Computed values

1. extra Sr atom in organosilicate glass (SiCOH) with one methyl group to three Si, midgap Fermi level: PBEsol on r²SCAN geometries (remark: not checked against measurements; the glass is a bond-switching model) charge state with the lowest formation energy 2 e
2. silicon carbide in P6_3mc, no. 186, substitutional Nb on the Si site at the Si-core 90° Shockley partial in the basal plane, 4H polytype, Burgers vector 1/3⟨1-100⟩, line along ⟨11-20⟩, glide plane (0001), core structure: glide set, with the double-period reconstruction, one defect per 12.3 Å of line: HSE06 on r²SCAN geometries (remark: not checked against measurements) stable q (core site, EF − EV = Eg/2) 1 e, thermodynamically stable defect charge state in bulk, midgap Fermi level 1 e, (+1/0) transition level above the bulk valence band maximum for the defect at the dislocation core 1.59 eV, (0/-1) transition level above the bulk valence band maximum for the defect at the dislocation core 2.64 eV, ε(+1/0) − E_VBM in the bulk 2.09 eV, ε(0/-1) − E_VBM in the bulk 2.82 eV
3. interstitially incorporated Ir in amorphous Zn2SiO4, midgap Fermi level: HSE06 on r²SCAN geometries (remark: not checked against measurements; a learned potential made the glass) charge state with the lowest formation energy 2 e
4. Si in Fd-3m, interstitial Cl at the Frank partial of vacancy type, Burgers vector 1/3⟨111⟩, line along ⟨110⟩, fault plane (111), core structure: 5/7 ring, with every atom fourfold, one defect per 15.4 Å of line: HSE06 on r²SCAN geometries (remark: not checked against measurements) stable q (core site, EF − EV = Eg/2) 1 e, thermodynamically stable defect charge state in bulk, midgap Fermi level 1 e, (+1/-1) transition level above the bulk valence band maximum for the defect at the dislocation core 0.79 eV, ε(+1/0) − E_VBM in the bulk 1.10 eV
5. added Rh atom in a-Si:H (H content 10 at.%), midgap Fermi level: HSE06 on r²SCAN geometries (remark: not checked against measurements; a learned potential made the glass; no lower charge was tried) charge state with the lowest formation energy -1 e
6. cadmium telluride in F-43m, no. 216, S_Te at the Te core of the 30° Shockley partial dislocation, Burgers vector 1/6⟨112⟩, line direction ⟨110⟩, glide plane (111), lowest-energy core found, one defect per 18.5 Å of line: HSE06 on r²SCAN geometries (remark: not checked against measurements) most stable charge state at the dislocation core with the Fermi level 57% of the way up the gap 0.00 e, lowest-formation-energy charge state in the bulk crystal, EF − EV = 57% of Eg 0.00 e, (+2/0) transition level above the bulk valence band maximum for the defect at the dislocation core 0.86 eV
7. an extra Ru atom in amorphous MgAl2O4, Fermi level at mid-gap: r²SCAN+rVV10 on r²SCAN geometries (remark: not checked against measurements; a learned potential made the glass) charge state with the lowest formation energy 1 e
8. interstitially incorporated Zn in amorphous Ta3N5, midgap Fermi level: HSE06 on r²SCAN geometries (remark: not checked against measurements; a learned potential made the glass) charge state with the lowest formation energy 2 e
9. interstitially incorporated Ga in amorphous Zn2SiO4, midgap Fermi level: PBEsol on r²SCAN geometries (remark: not checked against measurements; a learned potential made the glass) charge state with the lowest formation energy 3 e
10. AlSb in F-43m, Si on Al's site at the Al core of the 30° Shockley partial, Burgers vector 1/6⟨112⟩, line along ⟨110⟩, glide plane (111), core structure: glide set, with its core atoms paired along the line, one defect per 17.5 Å of line: HSE06 on r²SCAN geometries (remark: not checked against measurements) stable q (core site, EF − EV = Eg/2) 1 e, thermodynamically stable defect charge state in bulk, midgap Fermi level 1 e, ε(+1/0) − E_VBM in the bulk 1.47 eV, ε(0/-1) − E_VBM in the bulk 1.53 eV
11. an extra Mg atom in amorphous Ta3N5, Fermi level at mid-gap: DD-PBE0 on r²SCAN geometries (remark: not checked against measurements; a learned potential made the glass) charge state with the lowest formation energy 2 e